Computed values

Formula, Symmetry, Case, Theory, Remark, Result
LaSb2, P4/nmm, -, r2SCAN meta-GGA, doubtful: it relaxed to a cell whose proportions differ from the given one's by over 8%, mean density of states in a window of roughly ±0.4 eV centred on E_F 0.747 states/eV per atom
SrRuTeO6, P312, -2.25% biaxial strain in the (0001) plane, mTASK, -, largest local spin magnetic moment μ_spin 1.598 μB
VTe2, No. 186, under biaxial strain of +1.5% in the (0001) plane, r2SCAN+rVV10, -, mean density of states in a window of roughly ±0.2 eV centred on E_F 0.734 states/eV per atom; spin polarization near the Fermi level 74.35 %; largest local spin magnetic moment μ_spin 1.630 μB
Mo2VTiO6, No. 146, -, r2SCAN-L, "doubtful: the run may have ended in a false, metastable or unconverged electronic or spin state", net spin moment 0.3 Bohr magnetons per atom
Co2Ru5, No. 12, parallel (FM) spin order, DFT-LDA, -, net spin moment 0.4 Bohr magnetons per atom
InBiCu2Se4, No. 121, -, DFT-LDA, -, orientationally averaged effective hole mass (harmonic average) 1.255 m0
Zr4NbN5, R-3m, -, PET-OMat-S (machine-learned potential), -, isotropic shear modulus μ (Hill approximation) 125.9 GPa; E_VRH 323.0 GPa; elastic stiffness coefficient c11 402.4 GPa; elastic stiffness coefficient c12 153.3 GPa; elastic stiffness coefficient c13 186.1 GPa; elastic stiffness coefficient c33 372.8 GPa
RbMg4PAs2, P4/mmm, -, r2SCAN meta-GGA, -, E_f -0.8 eV per atom